First-principles data

AlAs (F-43m), γ-line for a rigid shift of 1/6[11-2] on the (111) plane, glide set, 3% normal compression of the slip plane, enthalpy-type fault energy at the fixed normal stress this strain produces / r2SCAN / modulus of the Burgers vector for this slip: 2.318 Å